formula	symmetry	functional	remark	result
α-BaAlF5	-	r²SCAN	-	electrons per atom (filled shells, Ba 5p) 5.9; band centre from the valence band top (filled shells, Ba 5p) -8.25 eV; electrons per atom (filled shells, Al 3p) 0.5; band centre from the valence band top (filled shells, Al 3p) -3.14 eV; electrons per atom (filled shells, F 2p) 5.7; band centre from the valence band top (filled shells, F 2p) -1.55 eV
MnFe4Ru	F-43m	r²SCAN	-	energy of formation 0.1 eV/atom
HfSnCl6	P-31c	r2SCAN+rVV10	-	volume 29 Å³/atom
Ba5Ga2Al3Pb	P-6m2	r²SCAN	-	energy of formation -0.5 eV/atom
NbPdGe	Pnma	r²SCAN	-	elastic constant (C44) 77.0 GPa; elastic constant (C55) 70.6 GPa; elastic constant (C66) 105 GPa
La6Ru2Zn	C2/m	r²SCAN	-	states at the Fermi level per eV per atom of its element (La 5d) 0.81; states at the Fermi level per eV per atom of its element (La 4f) 0.10; states at the Fermi level per eV per atom of its element (Ru 4d) 0.48; states at the Fermi level per eV per atom of its element (Zn 3d) 0.010
La4GeBiSe2	P2/m	r2SCAN+rVV10	-	quadrupole coupling size (Bi) 51.1 MHz; highest NQR line (Bi) 7.95 MHz
Co2CrTe6	R3	r²SCAN	-	volume 23 Å³/atom
Cu2AlS3	Cc	r²SCAN	-	width of hyperbolic range 0.00 eV; mean interband ε2 from 800 to 2500 nm 5.8
Rh2CrSb	I4/mmm	r²SCAN	-	volume 15 Å³/atom
Y6Te5Se	C2/m	r2SCAN+rVV10	-	plasma frequency 1.82 eV; rms Fermi velocity 3.54 ×10⁵ m/s; resistivity times mean free path 57.3 ×10⁻¹⁶ Ω m²; lowest plasma frequency 1.65 eV; highest plasma frequency 2.06 eV; resistivity times mean free path along best axis 46.1 ×10⁻¹⁶ Ω m²
FeBAs2O6	C2/c	r2SCAN+U+rVV10	-	Neel temperature 4.7 K; mean field temperature 39 K; Curie Weiss temperature -42 K; magnon bandwidth 3.8 meV; fastest magnon speed 1.4 km/s
Rb4Pm3HoS8	R-3m	r2SCAN+rVV10	-	energy above hull 4 meV/atom; density 4.43 g/cm³
Sr4BiO6	R-3c	r²SCAN	-	bulk over shear modulus 2.16; longitudinal sound speed 4.71 km/s; transverse sound speed 2.52 km/s; mean sound speed 2.82 km/s; Debye temperature 329 K; minimum lattice thermal conductivity 0.84 W/(m K)
Mg4PdSn	C2/c	r²SCAN	-	reflectance (450 nm) 69 %; reflectance (550 nm) 68 %; reflectance (633 nm) 69 %; reflectance (650 nm) 69 %
C12H17NO4	P-1	r2SCAN+rVV10	-	electrons per atom (filled shells, N 2p) 3.4; band centre from the valence band top (filled shells, N 2p) -6.42 eV
CeAc(BO3)2	C2/c	r2SCAN+U	-	distance to the next valence band of its spin 0.00 eV; distance to the valence top of the other spin 2.50 eV
NaHIBr	Cm	r2SCAN+rVV10 shifted to the HSE06 gap	-	onset of direct absorption at 1 per μm 4.81 eV; theoretical onset above band gap 0.08 eV; onset of direct absorption at 10 per μm 5.07 eV; direct absorption at 589 nm 0.00 per μm; efficiency of an ideal solar cell 0.5 μm thick by direct absorption 0.0 %
Mg3TeO6	R-3	r²SCAN	-	r2SCAN gap without the coupling 4.00 eV
Y2NpO6	P42/mnm	r2SCAN+U	-	energy above hull 6 meV/atom; density 6.43 g/cm³
Mg2Ta2Ir3	R-3m	r²SCAN	-	energy of formation -0.6 eV/atom
Zr3P2	Pnma	r²SCAN	-	absorption of a small sphere in water (400 to 700 nm) 16 μm²/μm³; absorption of a small sphere in water (700 to 1350 nm) 5.4 μm²/μm³
KNa3(SeO3)2	P-3	r²SCAN	-	field gradient Vzz (K) -3.15 ×10²¹ V/m²; field gradient's asymmetry (K) 0.00; quadrupole coupling size (K) 4.60 MHz; highest NQR line (K) 2.30 MHz; field gradient Vzz (Se) -33.7 ×10²¹ V/m²; field gradient's asymmetry (Se) 0.00
B2 LaMg	Pm-3m	r²SCAN	metallic, and in good metals electrons carry most of the heat	electronic thermal conductivity by Wiedemann Franz at 300 K 12 W/(m K); bulk over shear modulus 1.62; longitudinal sound speed 3.83 km/s; transverse sound speed 2.22 km/s; mean sound speed 2.47 km/s; Debye temperature 233 K; minimum lattice thermal conductivity 0.46 W/(m K)
Ba8NiAu2	C2/m	r2SCAN+rVV10	-	mean Bader charge (Ba) 0.60 e; mean Bader charge (Ni) -1.59 e; mean Bader charge (Au) -1.61 e
Cu4CrTe4	I-42m	r²SCAN	-	sizes of spin moments (with spin-orbit coupling, Cr) 3.36 μB; net spin moment (with spin-orbit coupling) 2.58 μB per formula unit
Rb3SiS3	C2/m	r2SCAN+rVV10 shifted to the HSE06 gap	-	refractive index at long wavelengths 1.92; electronic permittivity 3.69; refractive index at 589 nm 1.98; birefringence at long wavelengths 0.046; birefringence at 589 nm 0.049; Abbe number 20
Au2SiBi	R-3m	r²SCAN	-	interband ε2 (0.5 eV) 69; interband ε2 (0.75 eV) 48; interband ε2 (1 eV) 45; interband ε2 (1.25 eV) 43; interband ε2 (1.5 eV) 39; interband ε2 (2 eV) 25
Gd5O4(SeO3)2Br3	C2/m	r²SCAN	-	elastic constant (C44) 17.2 GPa; elastic constant (C55) 17.7 GPa; elastic constant (C66) 46.4 GPa; elastic constant (C15) -10.2 GPa; elastic constant (C25) -10.0 GPa; elastic constant (C35) -16.5 GPa
Ag6Cl5F	C2/m	r2SCAN shifted to the HSE06 gap	-	refractive index at long wavelengths 2.06; electronic permittivity 4.26; refractive index at 589 nm 2.13; birefringence at long wavelengths 0.002; birefringence at 589 nm 0.002; onset of direct absorption at 1 per μm 3.87 eV
FrTa(AsO4)2	C2/m	r²SCAN	-	energy above hull 0.0 meV/atom; density 5.12 g/cm³; formation energy with spin-orbit coupling -1.998 eV/atom
Ba2Pd6ZnGe	C2/m	r²SCAN	-	bulk modulus 77 GPa